DFT results

When La on Zr's site next to Ti on Hf's site in HfZrO4 (Pc) (polar orthorhombic phase, Hf and Zr in alternate (001) planes, charge 0, spin 1/2, about C1 symmetry, nucleus: O with 2 Zr at 2.04 to 2.17 Å and 1 Hf at 2.13 Å, 2.71 Å from the atom with the most spin) is calculated with r2SCAN on HSE06 geometries (remark: a lower, rearranged state exists; in a test radical the isotropic part was over 25% off the all-electron value), the ¹⁷O Fermi contact term is -3.19 MHz and the axial component of the ¹⁷O hyperfine tensor, (A∥ − A_iso)/2 is -4.18 MHz.
When the Ag_Ga defect in beta-Ga2O3 (C2/m) (charge 0, spin 1, on the Ga site with 6 O at a mean 2.00 Å, about Cs symmetry, nucleus: O with 3 Ga at 1.86 to 2.05 Å and 1 Ag at 2.18 Å, 2.18 Å from the atom with the most spin, mean of 2 alike) is calculated with HSE06, the ¹⁷O Fermi contact term is -28.5 MHz, the axial component of the ¹⁷O hyperfine tensor, (A∥ − A_iso)/2 is -13.2 MHz, the ¹⁷O nuclear quadrupole coupling e²Qq/h is -2.23 MHz, the η is 0.40, the atomic spin population (Voronoi partitioning) is 0.148 electrons and the integrated s spin density inside the atomic PAW sphere is 0.008 electrons.
When the Lu_Hf–Y_Hf center in monoclinic HfO2 (P2_1/c) (charge -1, spin 1/2, about C1 symmetry, nucleus: O with 2 Hf at 1.99 to 2.11 Å and 1 Y at 2.17 Å, 2.92 Å from the atom with the most spin) is calculated with r2SCAN on HSE06 geometries (remark: this charge is never the stable one; in a test radical the isotropic part was over 25% off the all-electron value), the ¹⁷O Fermi contact term is -7.61 MHz and the axial component of the ¹⁷O hyperfine tensor, (A∥ − A_iso)/2 is -6.41 MHz.
When the F_O–V_O center in θ-Al2O3 (charge 0, spin 1/2, on the O site with 3 Al at a mean 1.83 Å and the O site with 3 Al at a mean 1.79 Å, about C1 symmetry, nucleus: O with 4 Al at 1.84 to 2.00 Å, 3.21 Å from the atom with the most spin) is calculated with DD-PBE0 on HSE06 geometries, the ¹⁷O Fermi contact term is -33.5 MHz, the axial component of the ¹⁷O hyperfine tensor, (A∥ − A_iso)/2 is -3.37 MHz, the ¹⁷O nuclear quadrupole coupling e²Qq/h is -0.72 MHz and the atomic spin population (Voronoi partitioning) is 0.026 electrons.
When the F_O–V_O center in zircon-type HfSiO4 (charge -2, spin 1/2, about Cs symmetry, nucleus: O with 1 Si at 1.64 Å and 2 Hf at 2.05 to 2.32 Å, 2.32 Å from the atom with the most spin, mean of 2 alike) is calculated with r2SCAN on HSE06 geometries (remark: in a test radical the isotropic part was over 25% off the all-electron value), the ¹⁷O Fermi contact term is -4.34 MHz and the axial component of the ¹⁷O hyperfine tensor, (A∥ − A_iso)/2 is -2.98 MHz.
When the Ir_Zr defect in monoclinic ZrO2 (charge +1, spin 1, about C1 symmetry, nucleus: O with 1 Ir at 1.98 Å and 3 Zr at 2.22 to 2.39 Å, 1.98 Å from the atom with the most spin) is calculated with DD-PBE0 on HSE06 geometries (remark: the ground state is unsure), the ¹⁷O Fermi contact term is -6.33 MHz, the axial component of the ¹⁷O hyperfine tensor, (A∥ − A_iso)/2 is 6.48 MHz, the ¹⁷O nuclear quadrupole coupling e²Qq/h is -4.02 MHz and the atomic spin population (Voronoi partitioning) is 0.144 electrons.
When the Al_Y–N_O center in bixbyite Y2O3 (charge 0, spin 1/2, on the Y site with 6 O at a mean 2.28 Å, about C1 symmetry, nucleus: O with 4 Y at 2.23 to 2.34 Å, 3.14 Å from the atom with the most spin) is calculated with PBEsol on HSE06 geometries, the ¹⁷O Fermi contact term is -5.75 MHz, the axial component of the ¹⁷O hyperfine tensor, (A∥ − A_iso)/2 is -4.19 MHz, the ¹⁷O nuclear quadrupole coupling e²Qq/h is 0.84 MHz and the atomic spin population (Voronoi partitioning) is 0.027 electrons.
When the F_O–F_O center in MgO (charge +1, spin 1/2, about D2h symmetry, nucleus: O with 6 Mg at 2.10 Å, 4.77 Å from the atom with the most spin, mean of 2 alike) is calculated with PBEsol on HSE06 geometries (remark: this charge is never the stable one), the ¹⁷O Fermi contact term is -19.2 MHz, the axial component of the ¹⁷O hyperfine tensor, (A∥ − A_iso)/2 is -0.22 MHz, the ¹⁷O nuclear quadrupole coupling e²Qq/h is -0.35 MHz and the atomic spin population (Voronoi partitioning) is 0.004 electrons.